Calculated properties

monoclinic Hf3ZrPd4Ge4 (space group Cm) by PET-OMAD-S (machine-learned potential) => E_f -0.83 eV atom⁻¹
tetragonal CoNiCu3Al5 (space group P4mm), (110) face, 4.1 Å film by HSEsol => computed bandgap 0.00 eV
triclinic V2Ti2O7 (space group P-1) by HSE06 => V/N 12.1 Å³ per atom
rhombohedral ordered HgSe0.5Te0.5 (space group R3m), neutral Se_Hg center (next to 4 Te), 32-atom cell, from the pure elements by PBEsol => energy of formation 1.39 eV